First-principles data

## Y$_{5}$Sc$_{3}$As$_{7}$P [#160]
HSE results
alloy formation enthalpy from the R$\bar{3}$m parent compounds Y$_{5}$Sc$_{3}$As$_{8}$ and Y$_{5}$Sc$_{3}$P$_{8}$: 4.850 meV atom⁻¹